DFT results

Task: estimate the r2SCAN molecular dynamics result for a primary knock-on tungsten atom in WS₂ (2H polytype, bonded to 6 S, 150-atom cell at 0 K, at r2SCAN+rVV10's lattice, kicked about 3° off [-1010], 38° from pointing at a bonded neighbour, on a line that passes 1.5 Å from the S atom 1.9 Å ahead, one trajectory after a recoil of 32.6 eV) (remark: may be off, as a trajectory didn't conserve energy well).
Answer: PKA displacement at t = 97.92 fs 2.26 angstrom, PKA displacement at t = 139.74 fs 2.64 angstrom, PKA displacement at t = 208.82 fs 2.96 angstrom, PKA displacement at t = 312.97 fs 3.09 angstrom, PKA displacement at t = 472.44 fs 3.18 angstrom and PKA displacement at t = 706.75 fs 3.70 angstrom

Task: estimate the r2SCAN molecular dynamics result for a primary knock-on molybdenum atom in MoS₂ (2H polytype, bonded to 6 S, 150-atom cell at 0 K, at r2SCAN+rVV10's lattice, kicked along [1 -0.71 -0.29 -0.73], 24° from pointing at a bonded neighbour, on a line that passes 1.0 Å from the S atom 2.2 Å ahead, one trajectory after a recoil of 20.6 eV).
Answer: PKA displacement at t = 764.65 fs 3.23 angstrom